First-principles data

| Crystal | Space group | System | Functional | Remark | Result | observed |
|---|---|---|---|---|---|---|
| gas-phase reaction Cr(tfac)3 → Cr(tfac)2 + tfac | - | tfac: trifluoroacetylacetonato | a collision-limit estimate on ωB97M(2)//PBE0-D3(BJ) | not checked against measurements | upper-limit estimate of log10(k∞ / s⁻¹) at T = 200 °C -16.1; upper-limit estimate of log10(k∞ / s⁻¹) at T = 300 °C -9.6; upper-limit estimate of log10(k∞ / s⁻¹) at T = 400 °C -4.9 | - |
| amorphous InGaZnO_x (In/Ga/Zn molar ratio 5/1/6) | - | Zn atom (bonded to 4 O; 3.92 Å from the defect) at an O vacancy holding two H (charge +2; as one H on metal and a hydroxyl; the missing O was bonded to 1 In, 1 Ga and 1 Zn; nearest metals Zn at 1.7 Å, Ga at 2.0 Å, In at 2.8 Å, Zn at 3.3 Å and Zn at 3.3 Å) | r2SCAN | not checked against measurements; a learned potential made the glass; without the cell's charged background, about 0.2 eV higher per unit of positive charge; with the core hole its sign may differ | initial-state chemical shift of the Zn 1s binding energy from its mean in the defect-free film 0.44 eV; Zn 1s BE shift (initial state only, same atom, defective minus pristine) 0.04 eV | - |
| alpha-Al2O3 | R-3c | C on Al's site next to interstitial H, charge +1, spin 1/2, about C1 symmetry, nucleus: O with 4 Al at 1.84 to 1.97 Å, 2.55 Å from the atom with the most spin | r2SCAN on HSE06 geometries | this charge is never the stable one; in a test radical the isotropic part was over 25% off the all-electron value | ¹⁷O isotropic hyperfine coupling constant -9.88 MHz; electron–nuclear dipolar coupling constant T for ¹⁷O (A∥ = A_iso + 2T) -3.41 MHz | - |
| wurtzite CdS | P63mc, No. 186 | point defect F_S | HSE06 + a hydrogenic model with r2SCAN's band mass | this method missed its lab check | (+/0) defect level above the top of the valence band 2.20 eV; (+/0) defect level below the bottom of the conduction band 0.03 eV | CdS (P63mc): defect level below the conduction band = 35 meV (for F, donor, anion site), defect level below the conduction band = 35.1 meV (for F, donor, S site) |
| lanthanum-doped tetragonal HfO2 (space group P42/nmc) with La on 12.5% of its cation sites and compensating vacancies on 3.12% of its O sites | - | no applied stress, one SQS realization with cell contents Hf28La4O62 | r2SCAN | not checked against measurements; the tetragonal cell is distorted, and is tetragonal only on average; nearer to cubic than to tetragonal | calculated bandgap (counting any defect levels) 4.5 eV | - |
| free pair of neutral chromium and molybdenum atoms | - | most stable electronic state found | scalar-relativistic r2SCAN | - | ΔE from the lowest to the next-lowest electronic configuration found at R = 0.3 Å 0.88 eV; ΔE from the lowest to the next-lowest electronic configuration found at R = 0.35 Å 0.07 eV; ΔE from the lowest to the next-lowest electronic configuration found at R = 0.4 Å 0.06 eV; ΔE from the lowest to the next-lowest electronic configuration found at R = 0.45 Å 0.71 eV; ΔE from the lowest to the next-lowest electronic configuration found at R = 0.5 Å 0.77 eV; ΔE from the lowest to the next-lowest electronic configuration found at R = 0.6 Å 0.05 eV | - |
| gas-phase dissociative electron attachment e⁻ + HfCl4(SMe2) → HfCl3(SMe2)⁻ + Cl | - | - | B2GP-PLYP-D3(BJ)//ωB97X-D3(BJ) | not checked against measurements; a ground state's spin is unsure | Eth (thermochemical, 0 K) 4.43 eV | - |
| A-type La2O3 | - | point defect Sc_La | r2SCAN | may be far off, from a poor partition | net atomic charge of Sc from Bader analysis, defect charge state +2 2.05 e; net atomic charge of Sc from Bader analysis, defect charge state 0 2.02 e; net atomic charge of Sc from Bader analysis, defect charge state -1 2.01 e | - |
| SiO2 on (001) silicon | - | Si dangling bond (backed by three Si, a model of the Pb1 centre) with N in place of the Si near the interface, depth in Si = 0.7 Å, relative to interface 2 | r2SCAN | one site in one model; not checked against measurements | passivation reaction energy (negative if exothermic) exchanging atoms with N2 molecules and Si (Fermi level at mid-gap of Si) -1.22 eV | - |
| gas-phase dissociation TiF4(OH2)⁺ (in loosely held pieces) → TiF3(OH2) + F⁺ | - | - | ωB97M-V//ωB97X-D3(BJ) | not checked against measurements; DFT may falsely share the charge between the ion's pieces | 0 K dissociation energy 10.93 eV | - |
| polar orthorhombic (Pca21) Hf0.5Zr0.5O2 with La on 6.25% of the cation sites, Ge on 3.12% of the cation sites and compensating vacancies on 1.56% of the O sites | - | stress-free, one quasi-random Zr15Hf14La2GeO63 cell, uniform polarization reversal through the tetragonal structure | HSE06 on r2SCAN+rVV10 geometries | includes an atom's hop to another site | calculated bandgap (at the transition state) 5.2 eV | - |
| clean TiN(100) | - | reaction RuCp2 → C10H9Ru* + H* (by C-H scission, with the H going to the surface's N; RuCp2 = bis(cyclopentadienyl)ruthenium) at a full inhibitor layer of butylphosphonic acid (bound by BuPO3H2 → PC4H10O3* + ½ H2; 5.6 per nm²), less one molecule per cell,, surface cell area 1.78 nm² | r2SCAN+rVV10 | not checked against measurements; a structure isn't fully relaxed; from a constrained structure, not a true saddle | TS energy relative to separated reactants 4.35 eV; energy barrier with respect to the adsorbed state 4.96 eV; ΔETS = ETS(with inhibitor) − ETS(without inhibitor), best site on each surface 4.11 eV | - |
| W | Im-3m, No. 229 | point defect Re_W | PBEsol + defect scattering theory | spin-orbit coupling would change it | dilute-limit defect resistivity per at.% 0.442 μΩ cm per at.% | - |
| GaAs | - | point defect Va_Ga, charge 0, spin 3/2, about C3v symmetry, nucleus: As with 3 Ga at 2.45 to 2.46 Å, 3.85 Å from the atom with the most spin, mean of 3 alike | DD-PBE0 on HSE06 geometries | rough, as it's sensitive to the k-mesh | ⁷⁵As nuclear quadrupole coupling constant 37.8 MHz | - |
| N(CH3)2 on tetragonal MoSi2(112) with Si termination | - | - | optB88-vdW//rev-vdW-DF2 | the same calculation in rev-vdW-DF2 missed its lab check | E_form (ref. CH4(g), NH3(g), H2(g)) 0.54 eV | - |
| third intermediate in the aqueous cleavage of the Ge-O bond of GeCl3-OGeH3 (a cluster model of GeO2) by HF with H3O⁺ | - | 3 further explicit waters, etchant at 1 mol/L, its parts already together, associative path; at this point: adduct | ωB97M-V/SMD//B3LYP-D4 | - | Wiberg bond order (WBO) of the germanium–oxygen bond to the leaving group 0.46; net atomic charge of the germanium centre from intrinsic atomic orbitals 1.31 e; partial charge on the leaving oxygen from intrinsic atomic orbital analysis -0.76 e; Wiberg bond index of the newly formed Ge–F bond 0.47 | - |
| the gas-phase ion-pair formation e⁻ + Li(allyl) → Li⁺ + allyl⁻ + e⁻ | - | - | CCSD(T)//ωB97X-D3(BJ) | not checked against measurements | Eth (thermochemical, 0 K) 7.06 eV | - |
| short-circuited CoSi2(111)/GaN(0001)/CoSi2(111) capacitor with a wurtzite film and Si-terminated electrodes | - | 8 cation planes thick, fluorite-type CoSi2 strained to fit the film, abrupt single-domain model, at the interface that the polarization points toward | r2SCAN+rVV10 | not checked against measurements; an electrode reconstructed | height of the first electrode layer above the film's outermost cations 2.23 angstrom; buckling of the first electrode layer 0.03 angstrom; area-normalized Bader charge of the adjacent half-electrode -1.85 e/nm²; average Bader charge of the film's outermost N atoms -1.57 e; height of the film's outermost N atom relative to its last cation plane -0.67 angstrom | - |
| vapor-phase TaF5(PH3) splitting into neutral TaF5 and PH3 fragments | - | - | PBE0-D3(BJ)//ωB97X-D3(BJ) | not checked against measurements | 0 K bond dissociation energy 0.58 eV | - |
| gas-phase dissociative ionization e⁻ + GaMe2(SMe) → GaMe(SMe) + CH3⁺ + 2 e⁻ | - | - | r2SCAN-D4//ωB97X-D3(BJ) | not checked against measurements | Eth (thermochemical, 0 K) 13.07 eV | - |
| single Cl adatom on a freestanding 1T-ZrS2 monolayer | - | - | r2SCAN+rVV10 + spin-orbit coupling | one charge is never the lowest in HSE06 (negative U); such values missed their lab check | (+/0) defect level above the top of the valence band 0.90 eV; (+/0) defect level below the bottom of the conduction band 0.60 eV; position of the +1/0 defect transition level relative to E_vac -5.86 eV; (0/-) defect level above the top of the valence band 0.21 eV; (0/-) defect level below the bottom of the conduction band 1.28 eV; position of the 0/-1 defect transition level relative to E_vac -6.54 eV | - |
| ZnO | P63mc, No. 186 | Br_O at the (0001) I2 stacking fault, q = +1 | PBEsol on r2SCAN geometries | not checked against measurements | dopant segregation energy at the site closest to the fault plane, taken from the side of the polar fault with the lower dopant energy, negative values meaning segregation is favored -0.007 eV; minimum segregation energy over sites near the planar fault, for the side of the polar fault on which the defect has the lower energy, negative if bound to the fault -0.025 eV | - |
| reaction of H2O2 with SiH(OH)(SiH3)(OSiH3) in water to give H2O and Si(OH)2(SiH3)(OSiH3) | - | 1 molar in pure water, molecules treated as undissociated, explicit solvent omitted | DLPNO-CCSD(T)/CBS//B3LYP-D4 plus ωB97M-V/SMD solvation | checked against only a few measurements | reaction free energy at 25 °C -461.2 kJ mol⁻¹ | - |
| amorphous HfO2 with 6.7 OH/nm² | - | HfCl4 adsorbed on a full inhibitor layer of hexanethiol (bound by HexSH + OH* → C6H13S* + H2O; 4.2 per nm²), surface cell area 1.19 nm² | r2SCAN+rVV10 | one patch of a glass that a learned potential made; the adsorbed precursor has a lower state, perhaps behind a barrier | shortest Cl–Hf distance between the molecule and the surface (Cl in the molecule, Hf in the surface) 2.77 angstrom; shortest Hf–O distance between the molecule and the surface (Hf in the molecule, O in the surface) 2.05 angstrom; z(Hf, precursor) − z(top heavy atom, undisturbed layer) -7.3 angstrom; net Bader charge of the adsorbed molecule -0.15 e | - |
| the gas-phase dissociative electron attachment e⁻ + OsOCl → OsO⁻ + Cl | - | - | PBE0-D3(BJ)//ωB97X-D3(BJ) | not checked against measurements | Eth (thermochemical, 0 K) 2.57 eV | - |
| indium zinc oxide (amorphous, 1 In per 1 Zn) | - | In atom (bonded to 5 O; 3.71 Å from the defect) at an O vacancy holding one H (charge +1; as H on metal; the missing O was bonded to 4 In; nearest metals In at 2.1 Å, In at 2.1 Å, In at 2.4 Å, In at 2.5 Å and In at 3.6 Å) | HSE06 on r2SCAN geometries | such values missed their lab check, which had only other elements; a learned potential made the glass | nuclear quadrupole interaction constant C_Q(¹¹⁵In) 377 MHz | - |
| gaseous CuCl(CO) | - | name: carbonylchlorocopper | binary-encounter-Bethe (BEB) theory on Hartree-Fock orbitals with an ωB97M-V threshold | not checked against measurements; Hartree-Fock's electronic state may differ from DFT's | total ionization cross section at an incident electron energy of 100 eV 8.60 Å²; total ionization cross section at an incident electron energy of 200 eV 7.47 Å²; total ionization cross section at an incident electron energy of 500 eV 4.88 Å²; total ionization cross section at an incident electron energy of 1000 eV 3.13 Å² | - |
| a free-standing (100) film of 4 cation layers cut from rock salt (Fm-3m) MgO | - | bare | r2SCAN+rVV10 | not checked against measurements | tensile (+) or compressive (−) surface stress along the cell's 2.96 Å axis 3.51 N/m; τ⊥ (surface stress normal to the 2.96 Å cell edge, tension positive) 3.51 N/m; surface shear stress magnitude along the 2.96 Å cell vector 0.00 N/m | - |
| Ge | Fd-3m, No. 227 | knocked-on germanium atom, PKA bonded to 4 Ge, 144-atom supercell, T = 0 K, recoil about 3° off [110] and 37° from the direction to a bonded neighbor, impact parameter 0.2 Å with the Ge atom 4.0 Å ahead, single trajectory at a PKA energy of 32.6 eV | r2SCAN molecular dynamics | - | kinetic energy of the primary knock-on atom at 59.76 fs 10.13 eV; kinetic energy of the primary knock-on atom at 88.85 fs 8.14 eV; kinetic energy of the primary knock-on atom at 135.23 fs 0.06 eV; kinetic energy of the primary knock-on atom at 197.81 fs 0.02 eV; kinetic energy of the primary knock-on atom at 296.34 fs 1.26 eV; kinetic energy of the primary knock-on atom at 448.29 fs 0.18 eV | - |
| an interstitial O2 molecule in amorphous Ga-Zn oxide (Ga:Zn = 1:2) | - | at a site beside a void where it rests at charge 0 as a triplet O2 molecule, with O bonded to no metal, and O bonded to no metal, Fermi level at the conduction band minimum, against O2 gas | DD-PBE0 | a learned potential made the glass; not checked against measurements, and a related check on crystals missed; without dispersion; one site in one model; includes a lasting rearrangement of the glass | energy of formation for charge state -1 0.11 eV | - |
| rutile SnO2 | P42/mnm, No. 136 | tin vacancies, q = -4 | r2SCAN | a lower structure may have been missed; this charge state may not be the stable one | distance of the 2 nearest-neighbour O atoms from the vacant lattice site 2.12 angstrom; vacancy–O distance (3rd to 6th nearest O atoms) 2.23 angstrom | - |
| beta-Si3N4 | P63/m | interstitial N, in its lowest form at each charge | HSE06 | the supercell may bias an open shell's anisotropy; not checked against measurements | CTL (0/-1) referenced to the valence band edge, cell volume changed hydrostatically by -1.5% 2.025 eV; CTL (0/-1) referenced to the valence band edge, cell volume changed hydrostatically by +1.5% 2.221 eV; ε(0/-1) − E_VBM for the lowest-energy orientation under [100] uniaxial stress at -1% strain 2.051 eV; ε(0/-1) − E_VBM for the lowest-energy orientation under [100] uniaxial stress at +1% strain 2.129 eV | - |